Calculated properties

Within all-electron r2SCAN ΔSCF on r2SCAN+rVV10 geometries, an F atom (bonded to Br; F-Br 1.74 Å) of gaseous bromine trifluoride (BrF3) (isolated molecule) is found to have a F 1s XPS chemical shift referenced to the F atom bonded to H in the free HF molecule of -0.37 eV. Within RPBE//rev-vdW-DF2, the CHCHCHCHCCHCH* + O* → CHCHCCHCHCHC* + OH* step on the (100) surface of Rh (remark: not checked against measurements) is found to have a ΔEr (each adsorbed species calculated separately) of -0.25 eV. An In_Si-Ge_Si pair in diamond cubic silicon [No. 227] (net spin 1 μB at charge 0 and 0 μB at charge -1) was studied in HSE06 hybrid DFT, where its (-/0) defect level above the top of the valence band equals 0.17 eV and its (-/0) defect level below the bottom of the conduction band equals 0.97 eV. Within LAK ΔSCF on r2SCAN geometries, a Ga atom (neighbours O at 1.82, 1.85, 1.87 and 1.90 Å; nearest metal Zn at 2.98 Å) in a-InGaZnO (In:Ga:Zn = 1:4:1) (defect-free, quenched sample 5) (remark: not checked against measurements; a learned potential made the glass) is found to have a Ga 2p binding energy relative to the average for gallium in the defect-free film of -0.06 eV. an interfacial O-vacancy–NH complex at the orthorhombic Hf0.5Zr0.5O2(100)/amorphous SiO2 interface (0.3 Å into the orthorhombic Hf0.5Zr0.5O2 from interface 1) was studied in HISS (remark: one site in one model; the passivant doesn't stay bonded at the defect; includes a wider rearrangement of the stack; its depth differs with its charge; the same calculation in HSE06 missed its lab check), where its E(+6/+5) − Ev, orthorhombic Hf0.5Zr0.5O2 equals 0.75 eV. A Ta_Hf-Mg_Hf pair in ferroelectric orthorhombic hafnium dioxide (charge -2, spin 1/2, about C1 symmetry, nucleus: O with 3 Hf at 2.11 to 2.20 Å and 1 Ta at 2.24 Å, 2.24 Å from the atom with the most spin) was studied in PBEsol on HSE06 geometries (remark: the electron may be partly the host's own), where its a_iso(¹⁷O) equals 0.48 MHz, its anisotropic part b of the ¹⁷O hyperfine interaction (A∥ = a_iso + 2b) equals -4.07 MHz, its ¹⁷O quadrupolar coupling constant CQ equals -0.75 MHz and its net spin within the atom's Voronoi cell equals 0.046 electrons. The removal of one surface atom as GeBr4(g) on Ge(100) 2×1 with both atoms of every dimer bearing one H, and Br in place of 6.3 H per nm² (1.28 nm² cell) was studied in rev-vdW-DF2//r2SCAN+rVV10 (remark: not checked against measurements; an upper bound), where its minimum removal energy over the sites sampled, any ligands coming from the surface equals 3.87 eV. wz-GaN:Li,Zr with 8.33% Li and 16.7% Zr as percentages of all cation sites (stress-free, one quasi-random Ga36Zr8Li4N48 cell, uniform polarization reversal through the layered hexagonal structure) was studied in r2SCAN meta-GGA (remark: not checked against measurements), where its polarisation switching barrier equals 270.1 meV per formula unit, its energy of the switched state relative to the initial state, with the dopant sites unchanged equals 3.1 meV per formula unit and its c-axis spontaneous polarization, half the polarization change on switching equals 121.6 μC/cm². Within r2SCAN meta-GGA, a Ge dangling bond with three Ge back-bonds in the near-interface region of Ge(001) covered by GeO2 (0.9 Å into the Ge from interface 1, total charge 0, reaction: Ge-F + H2O → Ge-OH + HF) (remark: one path at one site in one model; not checked against measurements) is found to have an energy of the final state relative to the initial state of 0.22 eV. Within r2SCAN-D4//ωB97X-D3(BJ), the gas-phase protolysis RuF5 + CH3OH → Ru(CH3O)F4 + HF (remark: the same calculation in ωB97M-V missed its lab check on transition metals' reaction enthalpies) is found to have a heat of reaction ΔH at 298 K of -69.4 kJ/mol. Within binary-encounter-Bethe (BEB) theory on G0W0 levels//ωB97X-D3(BJ), gaseous Sc(OH)2 (name: dihydroxoscandium) (remark: not checked against measurements) is found to have a total electron impact ionisation cross-section at 8 eV of 0.479 Å², a total electron impact ionisation cross-section at 10 eV of 0.903 Å², a total electron impact ionisation cross-section at 12 eV of 1.36 Å², a total electron impact ionisation cross-section at 15 eV of 2.52 Å², a total electron impact ionisation cross-section at 20 eV of 4.24 Å² and a total electron impact ionisation cross-section at 30 eV of 6.40 Å². Within RPBE on r2SCAN geometries, Zn migration by the vacancy mechanism in TiSi2 [Cmcm] (on Si's site, paired with a vacancy of Si, axes a < c < b, rich limits set by the pure elements or spontaneous vacancies, ignoring other compounds) (remark: the same calculation in r2SCAN missed its lab check; diffusion in real samples may be far faster) is found to have a diffusion activation energy at the equilibrium vacancy concentration under Ti-rich conditions of 0.86 eV and a diffusion activation energy at the equilibrium vacancy concentration under Si-rich conditions of 1.54 eV. Within r2SCAN meta-GGA, Sc on Al's site next to a vacancy of N in wurtzite AlN [P63mc] (in its lowest form at each charge) (remark: not checked against measurements) is found to have a relaxation volume ΔV_rel of the +1 charge state, Fermi energy at the valence band edge of 4.6 Å3, a relaxation volume ΔV_rel of the +1 charge state, Fermi energy at the conduction band edge of 11.4 Å3, a linear strain dependence of the formation energy under in-plane biaxial tension on (001), defect charge +1, Fermi level pinned at the valence band edge of -49 meV/%, a strain derivative of the defect formation energy for uniaxial stress along [100] (tensile strain positive), charge state +1, EF at the VBM, minimum over defect orientations of -28 meV/% and a strain coefficient of the formation energy (tension positive) for uniaxial loading along [100] with free lateral relaxation, most positive over orientations, charge +1, Fermi level at EV of 4 meV/%. Within HSE06 ΔSCF on r2SCAN+rVV10 geometries, a surface Ga atom (bonded to 5 O; 1.7 Å below the adsorbate-free surface's top heavy atom) beside reacted SiF4 (split into F3Si (on Ga and O) and F (on Ga)) on clean β-Ga2O3(010) slab (coverage 0.73 per nm²) (remark: its lab check passed, but had no case like this; the surface is metastable, as it has a lower form; its calibration, in a metal, may not carry over; other products may be lower) is found to have a Ga 2p3/2 BE (vs. E_vac of the adsorbate-free surface, one-point calibration to experiment) of 1124.03 eV. Within HSE06 ΔSCF on r2SCAN geometries, the nearest metal to an H on metal at interstitial H (charge -1) in a-InGaZnO (In:Ga:Zn = 5:1:3) (remark: not checked against measurements; a learned potential made the glass; without the cell's charged background, about 0.2 eV higher per unit of positive charge; some sites include a lasting rearrangement of the glass; most sites probably have a lower form) is found to have a lowest shift in Zn 2p core-electron binding energy (ΔCEBE) among 11 zinc sites, measured from the zinc mean in the defect-free film of -0.34 eV, a Zn 2p core-level binding energy shift relative to the Zn average in the defect-free film (maximum over 11 sites where the atom is Zn) of 0.17 eV, a mean Zn 2p binding-energy shift of the 4 sites coordinated by 3 O and 1 H, referenced to the mean for Zn in the defect-free film of -0.04 eV and a mean Zn 2p binding-energy shift of the 7 sites coordinated by 4 O and 1 H, referenced to the mean for Zn in the defect-free film of -0.08 eV. Within HSE06 at r2SCAN's lattice, a H_i-Si_La pair in hexagonal lanthanum(III) oxide (charge -2, C1 symmetry) (remark: the structure may be metastable in r2SCAN) is found to have a mean separation of the defect's hydrogen atom from 2 neighbouring lanthanum atoms of 2.483 Å and a mean separation of the defect's silicon atom from 2 neighbouring oxygen atoms of 1.715 Å.